Simulation summary

gas-phase reaction Rh(Me-amd)(C2H4)2 + H2 → RhH(C2H4)2 + HMe-amd, Me-amd: N,N'-dimethylacetamidinato | transition-state theory on PBE0-D3(BJ) (remark: not checked against measurements; the saddle lies below the separated products; oxidative addition wasn't searched) | log10 of the rate per molecule in s⁻¹ under 100 Pa of the co-reactant (300 °C) -2.2 | log10 of the rate per molecule in s⁻¹ under 100 Pa of the co-reactant (400 °C) -1.4
Al3GaP4 (P-43m, cubic), Cl dopant on a P site (Cl_P), chemically ordered alloy | r²SCAN with HSE06 band edges (remark: a further charge may be stable) | highest stable charge 2 e | lowest stable charge 0.00 e
HfO4Zr (Pc, monoclinic), C dopant on an O site next to an Y dopant on a Zr site (C_O–Y_Zr), chemically ordered alloy, most stable configuration at every charge state | r²SCAN (remark: not checked against measurements) | relaxation volume (charge +1, Fermi level at the valence band top) 9.9 Å³ | relaxation volume (charge +1, Fermi level at the conduction band bottom) 11.9 Å³ | slope of the formation energy with tensile biaxial strain in the (001) plane (charge +1, Fermi level at the valence band top) -207 meV/% | slope of the formation energy with tensile strain under uniaxial stress along [100] (charge +1, Fermi level at the valence band top) -2 meV/%
initially bare rutile TiO2(110), after replacing 3.5 O per nm² by S, in-plane supercell area: 1.15 nm2 | r²SCAN+rVV10 (remark: sensitive to the slab's thickness) | number of broken back bonds in the cell 0
a-In–Ga–Zn–O with cation ratio In:Ga:Zn = 3:2:1, O atom (bonded to 2 In and 2 Ga; to 2 In and 1 Ga without the defect; 3.30 Å from the defect) at an O vacancy holding one H (charge -1; as H on metal; the missing O was bonded to 2 In and 1 Ga; nearest metals In at 1.9 Å, In at 2.1 Å, Ga at 2.4 Å, Ga at 3.3 Å and Ga at 3.4 Å) | HSE06 on r²SCAN geometries (remark: such values missed their lab check; a learned potential made the glass; it may ionize in a larger cell; metals trap two of the electrons, and in HSE06 such forms are almost never as stable as charge +1) | quadrupole coupling C_Q of ¹⁷O -2.72 MHz
aqueous cleavage of the Si-Ge bond of Si(OH)2-Ge on an edge of a ten-atom cage cut from silicon and capped with H, as on a (100) face, with Si elsewhere (a cluster model of SiGe) by OH⁻, 3 added explicit waters, c(etchant) = 1 mol/L, along the associative path | B3LYP-D4/C-PCM (remark: this method missed its lab check; ωB97M-V's barriers for Ge and SiGe are far above those from measured etch rates) | Gibbs energy rise at 25 °C (between the two points that set ωB97M-V's barrier) 74.0 kJ/mol
HfO2 (Pca2_1, orthorhombic), La dopant on a Hf site next to a Zr dopant on a Hf site (La_Hf–Zr_Hf), charge 0, spin 1/2, about C1 symmetry, nucleus: O with 1 O at 2.08 Å, 2 Hf at 2.09 to 2.10 Å and 1 La at 2.32 Å, with the most spin | DD-PBE0 on HSE06 geometries (remark: a lower, rearranged state exists; the electron may be partly the host's own) | isotropic ¹⁷O hyperfine coupling a -53.9 MHz | axial ¹⁷O hyperfine coupling b (A∥ = a + 2b) -85.8 MHz | quadrupole coupling eQVzz/h of ¹⁷O -8.82 MHz | net spin on the atom (in its Voronoi cell) 0.519 electrons
reaction AlI* → Al* + I* on Al-terminated D023-ZrAl3(110) | optB88-vdW//rev-vdW-DF2 (remark: the same calculation in rev-vdW-DF2 missed its lab check) | activation barrier from the adsorbed reactant 0.19 eV | energy of the transition state relative to the gas-phase reactant -1.75 eV
uncovered β-Si3N4(0001), reaction SiCl3* → SiCl2* + Cl* (further dissociation; following Si2Cl6 → SiCl3* + SiCl3*; the grafted Si is bonded to one N of the surface; SiCl3 = trichlorosilyl), 1.50 nm² simulation cell | r²SCAN+rVV10 (remark: not checked against measurements; other bonds change too; the starting surface has a lower form) | reaction energy -2.83 eV
h-BN (P63/mmc), Mg on B's site next to Mg on B's site, at the measured lattice, charge -1, spin 1/2, about C1 symmetry, nucleus: N with 2 B at 1.40 to 1.41 Å and 1 Mg at 1.97 Å, 2.66 Å from the atom with the most spin | r²SCAN on HSE06 geometries (remark: this charge is never the stable one; in a test radical the isotropic part was over 25% off the all-electron value) | isotropic ¹⁴N hyperfine coupling a 19.8 MHz | axial ¹⁴N hyperfine coupling b (A∥ = a + 2b) 4.74 MHz
α-cristobalite SiO2(101) with a single-silanol density of 4.9 nm⁻², band of the O-H stretch of OH bonded to Ga and Hf (one mode per cell) at the reacting site after the step Hf-O-H* + GaMe3 → Hf-O-GaMe2* + CH4 (earlier: HfCl4 binds at O-H and loses Cl as HCl, then H2O replaces the grafted group's Cl with OH, releasing HCl (three times)), slab model with a cell area of 1.6 nm² | r²SCAN+rVV10 (remark: such values missed their lab check in r2SCAN+rVV10; the product may have lower forms) | harmonic wavenumber 3864 cm-1 | anharmonic wavenumber (Morse estimate) 3677 cm-1 | harmonic wavenumber with D in place of H 2815 cm-1
reaction 3 NiCp(NO)(g) + AlCl3(g) → Ni3Al(s) + 6 C2H2(g) + 3 CO(g) + 3/2 N2(g) + 3 HCl(g) | r²SCAN+rVV10//rev-vdW-DF2 (remark: this method missed its lab check, putting depositions too far uphill) | electronic reaction energy 11.93 eV | reaction free energy with each gas at 1 bar (200 °C) 3.76 eV | reaction free energy with each gas at 1 bar (300 °C) 2.26 eV | reaction free energy with each gas at 1 bar (400 °C) 0.76 eV
reaction of TaH3(CH3O)2 with H2 to form TaH4(CH3O) and CH3OH in the gas phase | ωB97M-V//ωB97X-D3(BJ) | Eckart tunneling factor at the highest transition state (100 °C) 1 | Eckart tunneling factor at the highest transition state (200 °C) 1 | Eckart tunneling factor at the highest transition state (300 °C) 1 | Eckart tunneling factor at the highest transition state (400 °C) 1
RhSi (Pnma), V migration by the interstitial mechanism, axes b < a < c | r²SCAN | Bader charge of V (at the transition state) 1.09 e | magnetic moment of V (at the transition state) 1.60 μB | relaxation volume (at the transition state) 18.3 Å³ | shortest V-Rh distance (at the transition state) 2.37 Å | shortest V-Si distance (at the transition state) 2.38 Å
otherwise H-covered 3C-SiC(001)-2×1, reaction SiH2(g) → SiH2* (addition to dangling bonds; the Si atom bridges the two sites) at the two atoms of one dimer (bare Si and bare Si), 1.52 nm² cell | rev-vdW-DF2//r²SCAN+rVV10 (remark: not checked against measurements; a structure isn't fully relaxed; other bonds change too; the product isn't quite the equation's) | reaction energy (from the separated reactants to the product) -3.77 eV
amorphous In-Zn oxide (In:Zn = 1:5), O atom (bonded to 4 Zn; 2.65 Å from the defect) at an O vacancy (charge 0; the missing O was bonded to 1 In and 3 Zn; nearest metals Zn at 1.3 Å, Zn at 1.5 Å, Zn at 2.1 Å, In at 2.6 Å and In at 3.4 Å) | HSE06 on r²SCAN geometries (remark: such values missed their lab check; a learned potential made the glass; includes a lasting rearrangement of the glass) | quadrupole coupling C_Q of ¹⁷O -2.23 MHz